Computed values

At the PBEsol level, the band of the Si-O stretch of OH bonded to Hf and Si (one mode per cell) at the reacting site after the step Hf-O-H* + SiMe3(NMe2) → Hf-O-SiMe3* + HNMe2 (earlier: HfCl4 binds at O-H and loses Cl as HCl, then H2O replaces the grafted group's Cl with OH, releasing HCl (three times)) on (101) surface of α-cristobalite SiO2 with 4.9 Q³ silanols/nm² (simulation cell of 1.6 nm²) (remark: another conformer than in r2SCAN+rVV10; the product may have lower forms) shows a mean length of the stretching bonds of 1.676 Å.